Calculated properties

We ran ωB97M-V/SMD//B3LYP-D4 on the aqueous cleavage of the Si-O bond of Si(OH)2(O⁻)-OSiH3 (a cluster model of SiO2 in an alkali) by acid hydrolysis with H3O⁺ (3 further explicit waters, etchant at 1 mol/L, associative path) (remark: this method missed its lab check) and found that its Eel(reactant complex) − Eel(separated reactants) is -134.7 kJ/mol, its electronic energy of TS1 (Si–O bond formation) relative to the isolated reactants is -95.4 kJ/mol, its electronic energy of intermediate 1 (adduct) referenced to the infinitely separated reactants is -98.3 kJ/mol, its ΔE_elec of transition state TS2 (2-fold H transfer) vs. separated reactants is -68.3 kJ/mol, its ΔE_elec of INT2 (adduct) vs. separated reactants is -75.0 kJ/mol and its ΔE‡_elec (separated reactants → TS3, Si–O bond rupture with H transfer) is -67.5 kJ/mol.
When the Si–C cleavage reaction of Si(OH)3-CH2CH2SiH3 (a cluster modeling SiC or SiCO) with HF in water (with 3 extra explicit water molecules and 1 M etchant, via an associative route) is calculated with ωB97M-V/SMD//B3LYP-D4 (remark: this method missed its lab check), the Eel(reactant complex) − Eel(separated reactants) is -31.1 kJ/mol, the electronic energy of the first transition state (Si–F bond formation with hydrogen transfer) with respect to the isolated reactants is 7.5 kJ/mol, the Eel(adduct intermediate) − Eel(separated reactants) is -3.5 kJ/mol, the TS2 electronic energy referenced to the free reactants (Si-C bond-breaking step involving 2 H transfers) is 104.5 kJ/mol and the ΔEel(separated reactants → product complex) is -151.7 kJ/mol.
When nucleophilic attack by F⁻(aq) on the SiON model cluster SiF3-OSi(NH2)3 with rupture of the Si–O bond (with 3 extra explicit water molecules and 1 M etchant, via an associative route) is calculated with ωB97M-V/SMD//B3LYP-D4 (remark: this method missed its lab check), the Eel(reactant complex) − Eel(separated reactants) is -37.4 kJ/mol, the electronic energy of intermediate 1 (adduct) referenced to the infinitely separated reactants is -104.8 kJ/mol, the electronic energy of the second transition state (formation of the Si–O bond) with respect to the isolated reactants is -84.9 kJ/mol, the ΔE_elec of INT2 (adduct) vs. separated reactants is -107.4 kJ/mol, the E_elec(TS3, H transfer) − ΣE_elec(isolated reactants) is -96.0 kJ/mol and the relative electronic energy of intermediate 3 (adduct, separated reactants as zero) is -121.9 kJ/mol.
When the Si(NHSiH3)(OSiH3)(OH)-OSiH3 + HF2⁻ reaction in water (Si–O cleavage, silicon oxynitride cluster model) (with 3 extra explicit water molecules and 1 M etchant, via an associative route) is calculated with ωB97M-V/SMD//B3LYP-D4 (remark: this method missed its lab check), the Eel(reactant complex) − Eel(separated reactants) is -47.0 kJ/mol, the electronic energy of TS1 (Si–F bond formation) relative to the isolated reactants is -31.5 kJ/mol, the electronic energy of intermediate 1 (adduct) referenced to the infinitely separated reactants is -54.3 kJ/mol, the ΔE_elec of INT2 (adduct) vs. separated reactants is -43.8 kJ/mol, the TS3 electronic energy (Si-O bond breaks, vs. free reactants) is -38.7 kJ/mol and the ΔEel(separated reactants → product complex) is -52.4 kJ/mol.
We ran ωB97M-V/SMD//B3LYP-D4 on Ge–O bond cleavage in Ge(GeH3)3–OH (germanium cluster model) by HCl in aqueous solution (direct reaction with 1 M pre-associated etchant without forming an adduct, 3 extra explicit solvent waters) (remark: this method missed its lab check) and found that its Eel(reactant complex) − Eel(separated reactants) is -54.4 kJ/mol, its electronic energy of the transition state relative to the separated reactants (Ge-Cl forms, Ge-O breaks and 2 H transfers) is -30.6 kJ/mol and its ΔEel(separated reactants → product complex) is -73.0 kJ/mol.
We ran ωB97M-V/SMD//B3LYP-D4 on the aqueous cleavage of the In-O bond of In(OH)2(H2O)-OSn(OH)3 (a cluster model of an oxide of In, Ga, Zn or Sn, such as IGZO or ITO) by HF with H3O⁺ (1 M pre-complexed etchant, +3 explicit H2O, new metal-ligand bond forms first) (remark: this method missed its lab check; includes the metal's uptake of water; the metal may hold too few waters; forms with a further bridge, which can be much lower, were left out) and found that its Eel(reactant complex) − Eel(separated reactants) is -245.0 kJ/mol, its electronic energy of TS1 (In–F bond formation) relative to the isolated reactants is -218.9 kJ/mol, its electronic energy of the uncleaved intermediate with a new non-water group attached to the metal, relative to the sum of the isolated reactant energies is -272.2 kJ/mol, its relative electronic energy of TS2 (In-O scission, separated reactants as zero) is -210.0 kJ/mol and its ΔEel(separated reactants → product complex) is -233.1 kJ/mol.
We ran ωB97M-V/SMD//B3LYP-D4 on the hydrolytic splitting of the silicon–oxygen bond of Si(CH3)3-OCH2CH3 with water as solvent (extra explicit H2O: 3, medium: pure water, mechanism: direct with no adduct) (remark: this method missed its lab check) and found that its Eel(reactant complex) − Eel(separated reactants) is -33.1 kJ/mol, its electronic energy of the transition state relative to the separated reactants (Si-O forms, Si-O breaks and 4 H transfers) is 99.1 kJ/mol and its ΔEel(separated reactants → product complex) is -33.1 kJ/mol.
When the Ge(GeH3)(OH)2-GeH3/H2O etch reaction (germanium cluster model, Ge-Ge bond breaking, NH3-assisted, aqueous) (with 3 extra explicit water molecules and 1 M etchant, via an associative route) is calculated with ωB97M-V/SMD//B3LYP-D4 (remark: this method missed its lab check), the Eel(reactant complex) − Eel(separated reactants) is -46.3 kJ/mol, the electronic energy of the first transition state (Ge–O bond formation with hydrogen transfer) with respect to the isolated reactants is -7.8 kJ/mol, the electronic energy of intermediate 1 (adduct) referenced to the infinitely separated reactants is -17.7 kJ/mol, the electronic energy of the second transition state (Ge–Ge bond breaking) with respect to the isolated reactants is 29.1 kJ/mol, the electronic energy ΔE of intermediate 2 (after bond scission, with a new group bound to the centre) referenced to the free reactants is 13.6 kJ/mol and the E_elec(TS3, H transfer) − ΣE_elec(isolated reactants) is 49.5 kJ/mol.